1. HfTiSe3 in P-1: r2SCAN+rVV10 D_calc 7.01 g/cc, formation energy with respect to competing phases 10 meV atom⁻¹, E_coh 5.39 eV/atom, density of states at the Fermi energy 0.19 per eV per atom
2. orthorhombic scandium magnesium silicide (ScMg2Si2) in Pmc21, no. 26: DFT (r2SCAN) D_calc 2.64 g/cc, formation energy with respect to competing phases 108 meV atom⁻¹, E_coh 3.72 eV/atom, density of states at the Fermi energy 0.43 per eV per atom
3. tetragonal calcium zirconium arsenide (CaZrAs) in P4/nmm, no. 129: DFT (r2SCAN) D_calc 4.88 g/cc, E_coh 4.62 eV/atom, density of states at the Fermi energy 0.238 per eV per atom
4. tetragonal osmium boride (OsB) in I41md, no. 109: DFT (r2SCAN) D_calc 16.10 g/cc, formation energy with respect to competing phases 84 meV atom⁻¹, E_coh 7.33 eV/atom, density of states at the Fermi energy 0.51 per eV per atom
5. hexagonal ordered Ga0.6Al0.4N in P63mc, no. 186: DFT (r2SCAN) D_calc 5.03 g/cc, formation energy with respect to competing phases 7 meV atom⁻¹, E_coh 5.00 eV/atom
6. Cu5O4F in P21: DFT (r2SCAN) D_calc 6.01 g/cc, formation energy with respect to competing phases 40 meV atom⁻¹, E_coh 4.02 eV/atom
7. chalcopyrite BeSiN2: DFT (r2SCAN) D_calc 3.25 g/cc, formation energy with respect to competing phases -141 meV atom⁻¹, E_coh 5.91 eV/atom [observed: BeSiN2 (wurtzite, P63mc): density 3.24 g/cm³ (X-ray density)]
8. CaAl4As4S in P3m1: DFT (r2SCAN) D_calc 3.47 g/cc, formation energy with respect to competing phases 12 meV atom⁻¹, E_coh 4.07 eV/atom, density of states at the Fermi energy 0.02 per eV per atom
9. triclinic zinc ruthenium oxide (Zn2Ru2O5) in P1, no. 1: DFT (r2SCAN) D_calc 6.71 g/cc, formation energy with respect to competing phases 114 meV atom⁻¹, E_coh 4.51 eV/atom, density of states at the Fermi energy 0.22 per eV per atom
10. TiCF7 in P-1: r2SCAN+U+rVV10 D_calc 2.66 g/cc, formation energy with respect to competing phases 80 meV atom⁻¹
11. Ti2GeO5 in P21/c: r2SCAN+U D_calc 4.39 g/cc, formation energy with respect to competing phases 34 meV atom⁻¹
12. Nb6VGe in Pm-3: DFT (r2SCAN) D_calc 8.24 g/cc, formation energy with respect to competing phases 10 meV atom⁻¹, E_coh 6.09 eV/atom, density of states at the Fermi energy 0.67 per eV per atom
13. cubic intermetallic TiTaCr4 in F-43m, no. 216: DFT (r2SCAN) D_calc 9.00 g/cc, E_coh 4.38 eV/atom, density of states at the Fermi energy 0.537 per eV per atom
14. hexagonal titanium tantalum manganese germanide (TiTaMn2Ge2) in P-62m, no. 189: DFT (r2SCAN) D_calc 8.83 g/cc, formation energy with respect to competing phases 6 meV atom⁻¹, E_coh 4.94 eV/atom, density of states at the Fermi energy 0.39 per eV per atom
15. FeCoAl4 in P4/mmm: DFT (r2SCAN) D_calc 4.86 g/cc, formation energy with respect to competing phases 10 meV atom⁻¹, E_coh 4.29 eV/atom, density of states at the Fermi energy 0.11 per eV per atom
16. monoclinic lithium iron molybdenum oxide (LiFe3Mo2O8) in C2/m, no. 12: r2SCAN+U D_calc 5.30 g/cc, formation energy with respect to competing phases 15 meV atom⁻¹